Simulation summary

Compound & Case & Theory & Remark & Result \\
\hline
reaction Ir(hfac)(CO)2* → Ir(CO)2* + hfac* on Ir(111) precovered with 4.3 C2H5 per nm² & 1.61 nm² cell, hfac: hexafluoroacetylacetonate & optB88-vdW//rev-vdW-DF2 & the same calculation in rev-vdW-DF2 missed its lab check on clean surfaces' barriers; the barrier may be too high, as the path starts above the reactants' lowest state & activation barrier from the adsorbed reactant 2.10 eV \\
dissociation of adsorbed HCOOH to adsorbed CHOH and O on Rh(111) with 1.3 preadsorbed acetylacetonate ligands per nm² & 1.57 nm² cell, acac: acetylacetonate & rev-vdW-DF2 & this method missed its lab check on clean surfaces' barriers; the barrier may be too high, as the path starts above the reactants' lowest state & activation barrier from the adsorbed reactant 1.03 eV; reverse activation barrier from the separately adsorbed products 1.03 eV \\